DFT results

## triniobium aluminide [#123], strained +3% in shear between [110] and [001]
r2SCAN-L results
remark: doubtful
Fermi-surface average of vF: 3.307 10⁵ m/s

## VCo5Cu2 [I4/mmm]
SevenNet-0 (machine-learned potential) results
incompressibility: 168 GPa

## ScV2B6 [#191]
GGA-PBEsol results
incompressibility: 261 GPa

## RuAuF6 [#166]
WC results
magnetic moment per atom: 0.37 μB per atom

## YLuTa2O8 [#82]
PBE0 results
computed band gap: 6.81 eV

## Ga5P2AsSb2 [#119]
HSE results
computed minimum direct band gap: 1.052 eV

## rutile titanium dioxide [#136]
Buckingham (force field) results
incompressibility: 237 GPa
observed: bulk modulus 210 GPa (rutile, 298 K)

## Ta2TiSi2C5 [P3m1], P3m1 order with 40% unlike pairs
HSE results
computed band gap: 0.00 eV